formula  system  method  remark  thermochemical reaction threshold ΔE(0 K) [eV]
gas-phase dissociative ionization e⁻ + Si(NEtMe)(OMe)2 → Si(NEtMe)(OMe) + OCH3⁺ (rearranged) + 2 e⁻  -  PBE0-D3(BJ)//ωB97X-D3(BJ)  not checked against measurements  10.07
gas-phase dissociative electron attachment e⁻ + Al(NEtMe2) → Al⁻ + NEtMe2  -  r2SCAN-D4//ωB97X-D3(BJ)  not checked against measurements  0.13
gas-phase electron-impact dissociative ionization TaFCl3 + e⁻ → F⁺ + TaCl3 + 2e⁻  -  ωB97M-V//ωB97X-D3(BJ)  not checked against measurements; a ground state's spin is unsure; spin-contaminated  23.23
gas-phase dissociative ionization e⁻ + nBuOH → nPr + CH2OH⁺ + 2 e⁻  parent molecule: 1-butanol  CCSD(T)//ωB97X-D3(BJ)  -  11.15
gas-phase dissociative electron attachment e⁻ + MoO2Et → Mo(O)Et + O⁻  -  B2GP-PLYP-D3(BJ)//ωB97X-D3(BJ)  not checked against measurements  5.66
gas-phase dissociative electron attachment e⁻ + MgCp(NHMe) → Mg(NHMe) + Cp⁻  -  ωB97M-V//ωB97X-D3(BJ)  not checked against measurements  1.84
gas-phase EI fragmentation pathway SiCl3(NH2) + e⁻ → [SiCl3]⁺ + NH2 + 2e⁻  -  ωB97M-V//ωB97X-D3(BJ)  not checked against measurements  12.49
gas-phase dissociative ionization e⁻ + Nb(NtBu)(OH)2 → Nb(NtBu)(OH)⁺ + OH + 2 e⁻  -  PBE0-D3(BJ)//ωB97X-D3(BJ)  not checked against measurements  11.46